bare m-HfO₂(1̄11) surface, F atom (bonded to C, and to Hf of the surface) of intact adsorbed CHF3, θ = 0.76 nm⁻²
functional: r²SCAN+rVV10
F–C bond length: 1.38 Å
d(F–Hf_surf): 2.49 Å
perpendicular height above the outermost heavy atom of the adsorbate-free substrate: 1.3 Å

adsorbate-free hexagonal La₂O₃(0001), F atom (bonded to C; one of 5 alike) of intact adsorbed hexafluoroacetylacetone (enol), θ = 0.83 nm⁻²
functional: r²SCAN+rVV10
F–C bond length: 1.36 Å
perpendicular height above the outermost heavy atom of the adsorbate-free substrate: 2.4 Å